Calculated properties

compound  case  method  remark  result
Si₃H₈ on Si-terminated tetragonal MoSi₂(112) with 6.5 preadsorbed Br atoms per nm²  1.24 nm² cell  RPBE//rev-vdW-DF2  the same calculation in rev-vdW-DF2 missed its lab check on clean surfaces; the surface itself rearranges; the layer has a lower arrangement that the search missed  adsorbate binding energy (negative = attractive) 0.32 eV; adsorption energy relative to that on the clean surface (positive = destabilized) 0.05 eV
CH₃I adsorbed on Al/Cu-terminated θ-CuAl₂(101)  -  optB88-vdW//rev-vdW-DF2  the same calculation in rev-vdW-DF2 missed its lab check  adsorbate binding energy (negative = attractive) -0.47 eV; reaction energy to form it from the gases CH₄, HI and H₂ 0.16 eV
CH₃CH₂I adsorbed on the Ru(0001) surface precovered with 2.9 × 10^14 PF₃/cm²  1.02 nm² cell  r2SCAN+rVV10//rev-vdW-DF2  the same calculation in rev-vdW-DF2 missed its lab check on clean surfaces  adsorbate binding energy (negative = attractive) -1.72 eV; adsorption energy relative to that on the clean surface (positive = destabilized) -0.08 eV
InMe3 adsorbed on GaAs(100)-(2×2), ending in As-S pairs  coverage 0.78 per nm², intact  rev-vdW-DF2//r2SCAN+rVV10  not checked against measurements; at best metastable, as a reacted form is lower in r2SCAN+rVV10  electronic adsorption energy ΔE_ads, exothermic negative -0.79 eV
Si2H6 adsorbed on Si-terminated TaSi2(10-12) precovered with 15.7 F per nm²  1.53 nm² cell  rev-vdW-DF2  this method missed its lab check on clean surfaces; the surface itself rearranges; the layer rearranges into a lower form than its reference; it may split as it lands; the layer has a lower arrangement that the search missed; the search may have missed a lower arrangement of the layer; may include a further rebuilding of the surface  adsorbate binding energy (negative = attractive) -0.42 eV
SiBr₄ on 1 ML H-capped Si(111) (one H atop each top Si)  coverage 0.87 per nm², intact  ωB97M-V//r2SCAN+rVV10  not checked against measurements  electronic adsorption energy ΔE_ads, exothermic negative -0.42 eV
N₂ on MeCp-covered Rh(111) (MeCp coverage 1.9 nm⁻²)  1.57 nm² cell  rev-vdW-DF2  this method missed its lab check on clean surfaces  adsorbate binding energy (negative = attractive) -0.65 eV
SiMe3Cl adsorbed on bare NiO(100)  coverage 0.73 per nm², intact  rev-vdW-DF2//r2SCAN+rVV10  not checked against measurements; no Hubbard U  electronic adsorption energy ΔE_ads, exothermic negative -0.63 eV